crystal  system  functional  remark  result
isolated slab with 8 metal-atom layers built from bulk ferroelectric Pca21 Hf₀.₅Zr₀.₅O₂ in the (101) orientation  polarization along the c axis, alternating Hf/Zr layers, coverage of 5 H₂O per 37 Å² on each surface  r2SCAN+rVV10  the same calculation in HSE06 missed its lab check; some molecules are loosely bound and turn easily; sensitive to the arrangement of H; the k-mesh can miss a band edge  E_vac − E_VBM(bulk) at the positive polar surface 4.62 eV; ionization energy from the bulk VBM at the negative polar surface 8.34 eV
(001)-oriented freestanding β-Ga₂O₃ (C2/m) film 6 cation layers thick  indexed with a = 12.2 Å, b = 3.0 Å, c = 5.8 Å, slab cell relaxed in plane, per-area values normalized to the as-cut area, no adsorbates  r2SCAN+rVV10  the same calculation in HSE06 missed its lab check; the k-mesh can miss a band edge  ionization energy (IE) from the bulk VBM to the mean vacuum level of the two faces 9.72 eV
a free-standing (010) film of 6 cation layers cut from monoclinic (P21/c) HfO2  with 1 H2O taken up on each face per 26 Å² cell  r2SCAN+rVV10  the same calculation in HSE06 missed its lab check; sensitive to the arrangement of H; the k-mesh can miss a band edge  IE from the bulk valence band edge (higher-E_vac face) 7.12 eV; ionization energy (IE) from the bulk VBM to the lower of the two faces' vacuum levels 6.82 eV
free-standing rock-salt (Fm-3m) MgO(110) slab with 10 cation layers  2×2 cell, with 1 × (O replaced by 2 F) on each face per 50 Å² cell  r2SCAN+rVV10  the same calculation in HSE06 missed its lab check; the k-mesh can miss a band edge  ionization energy (IE) from the bulk VBM to the mean vacuum level of the two faces 6.78 eV
isolated slab with 6 metal-atom layers built from bulk ferroelectric Pca21 ZrO₂ in the (001) orientation  c as the polar axis, negative surface decorated with H⁺ and positive surface with OH⁻, 2 of each per 1×2 cell of area 53 Å²  r2SCAN+rVV10  not checked against measurements; sensitive to the arrangement of H; the k-mesh can miss a band edge  ionisation energy EI on the P+ side 6.80 eV; ionisation energy at the polarisation's negative face 5.89 eV; χ (P⁺ surface) 2.66 eV; electron affinity E_vac − EC on the side with negative bound polarization charge 1.74 eV; calculated bandgap (counting any surface states) 4.14 eV
unsupported (101) nanosheet comprising 6 cationic layers of t-HfO₂ (P42/nmc)  indexed on a 3.6 × 3.6 × 5.2 Å cell, bare, doped with 1 Ta for Hf and 1 N for O per 45 Å² cell, dopants in the outermost cation layer  one-shot HSE06 on r2SCAN+rVV10 orbitals and geometries  not checked against measurements; the doped film is only metastable; the k-mesh can miss a band edge  E_vac − E_VBM at the surface closest to the dopants 7.41 eV; IP (far surface) 7.34 eV; electron affinity of the surface near the dopants 2.30 eV; electron affinity of the far surface 2.23 eV; calculated bandgap (counting any surface states) 5.11 eV
freestanding anatase (I41/amd) TiO₂ (100) slab with 8 cation layers  2×1 cell, with 2 × (O replaced by 2 F) on each face per 72 Å² cell  r2SCAN+rVV10  the same calculation in HSE06 missed its lab check; the k-mesh can miss a band edge  ionization energy (IE) from the bulk VBM to the mean vacuum level of the two faces 8.68 eV
isolated slab of 6 cation layers cleaved from bulk α-Al₂O₃ (corundum, R-3c) along the (11-20) plane  -2% biaxially strained bare slab, indexed to a 4.8 × 4.8 × 13.0 Å cell  r2SCAN+rVV10  the same calculation in HSE06 missed its lab check; the k-mesh can miss a band edge  ionization energy (IE) from the bulk VBM to the mean vacuum level of the two faces 8.62 eV